First-principles data

Within r2SCAN meta-GGA, BaCoGa6La [F-43m, #216] is found to have a formation enthalpy of -0.38 eV per atom.

Within r2SCAN+rVV10, As2Ge3Se3 [R-3m, #166] is found to have a net magnetization of 0.00 μB/atom.

Nb2NdO6Rb [Pmma, #51] (no spin) was studied in r2SCAN meta-GGA, where its volume per atom equals 13.2 Å^3/atom.

AsCo3Ge2Zr3 [P-62m, #189] was studied in r2SCAN meta-GGA, where its K0 equals 153 GPa.

zircon-type LuO4P was studied in r2SCAN meta-GGA, where its ε∞ (r2SCAN) equals 3.17.

Ga2O5Ta [Pca2_1, #29] was studied in r2SCAN meta-GGA, where its volume per atom equals 11.7 Å^3/atom.

Ta4MnFe2Co3Si2 [Amm2] was studied in r2SCAN meta-GGA, where its stabilisation energy of spiral magnetic order with respect to the lowest-energy collinear order equals 0.0 meV per magnetic atom, its twist rate of the spin spiral equals 0 ° per nm and its canting angle from collinear alignment of the spin spiral's closest spins that rotate relative to each other equals 0.00 deg.

AgNiO5Y2 [P3, #143] was studied in r2SCAN+U, where its formation enthalpy equals -2.46 eV per atom.

Within r2SCAN+rVV10, AgTaS3 [Cmcm] is found to have a K0 of 98 GPa.

CsVF3 [P63/mmc] was studied in r2SCAN+U, where its G equals 31 GPa and its Young's modulus (Y) equals 80 GPa.

CrH3HfMn2SiTa [Cm, #8] was studied in r2SCAN meta-GGA, where its ρ_calc equals 9.77 g/cm³, its cohesive energy equals 4.28 eV per atom and its DOS(EF) equals 0.42 per eV per atom.

Be8CoPd7 [Pm-3m, #221] was studied in r2SCAN meta-GGA (remark: the magnetic order is undecided), where its net magnetization equals 0.01 μB/atom.